Simulation summary

* process Si(CH$_{3}$)(OSiH$_{3}$)$_{3}$ + H$_{2}$O → Si(OH)(CH$_{3}$)(OSiH$_{3}$)$_{2}$ + SiH$_{3}$(OH) in the aqueous phase, 1 mol dm⁻³ in pure water, undissociated forms, no explicit solvent: LC-ωPBE-D3(BJ)/SMD//B3LYP-D4 (remark: checked against only a few measurements) reaction free energy at 25 °C 8.6 kJ mol⁻¹
* the aqueous reaction HF + Zr(OH)3(OSi(OH)3) → SiF(OH)3 + Zr(OH)4, undissociated molecules at 1 mol/L in pure water, no explicit solvent: LC-ωPBE-D3(BJ)/SMD//B3LYP-D4 (remark: checked against only a few measurements; the continuum hydrates HF too weakly) reaction free energy at 25 °C -18.1 kJ mol⁻¹
* process HF + GeH(OH)$_{2}$(GeH$_{3}$) → GeH$_{4}$ + GeHF(OH)$_{2}$ in the aqueous phase, 1 mol dm⁻³ in pure water, undissociated forms, no explicit solvent: LC-ωPBE-D3(BJ)/SMD//B3LYP-D4 (remark: checked against only a few measurements; the continuum hydrates HF too weakly) reaction free energy at 25 °C -47.0 kJ mol⁻¹
* aqueous reaction HF + H8O7Si5 (SMILES O[Si]12O[SiH2]O[SiH](O[SiH2]O1)O[SiH2]O2) → H9FO7Si5 (SMILES O[SiH2]O[SiH]1O[SiH2]O[Si](O)(F)O[SiH2]O1), 1 mol dm⁻³ in pure water, undissociated forms, no explicit solvent: DLPNO-CCSD(T)/CBS//B3LYP-D4 plus ωB97M-V/SMD solvation (remark: checked against only a few measurements; the continuum hydrates HF too weakly) reaction free energy at 25 °C -11.2 kJ mol⁻¹